DFT results

(110)-oriented Hf<sub>2</sub>Pd<sub>3</sub>Hg surface [P4mm, #99] by r2SCAN => workfunction 4.43 eV
(041)-oriented CaIrSn<sub>2</sub> surface [Cmcm, #63] by r2SCAN+rVV10 => workfunction 3.77 eV
InTiN2 [R-3m], (01-18) surface by PBEsol => workfunction 5.39 eV
(110)-oriented half-Heusler ScPtBi surface by r2SCAN => workfunction 3.85 eV